At the hybrid DFT (HSE06) level, Ga on Si's site next to S on Si's site in diamond cubic Si (space group Fd-3m) (charge 0, spin 1/2, about C3v symmetry, nucleus: Si with 4 Si at 2.36 Å, 4.5 Å from the atom with the most spin, mean of 3 alike) (remark: probably depends on the cell's size; the isotropic part lacks core polarization) shows a Fermi-contact hyperfine coupling a for silicon-29 of -8.36 MHz and a ²⁹Si anisotropic HFCC A_aniso (A∥ = A_iso + 2A_aniso) of 0.06 MHz. According to PBEsol on HSE06 geometries, C on Si's site next to N on C's site in 4H-SiC (space group P63mc) (4H polytype, charge 0, spin 1/2, on the hexagonal site of C and the quasi-cubic site of Si, about Cs symmetry, nucleus: Si with 4 C at 1.87 to 1.90 Å, 2.66 Å from the atom with the most spin, mean of 2 alike) (remark: the isotropic part lacks core polarization) has a Fermi-contact hyperfine coupling a for silicon-29 of -64.8 MHz and a ²⁹Si anisotropic HFCC A_aniso (A∥ = A_iso + 2A_aniso) of -3.24 MHz.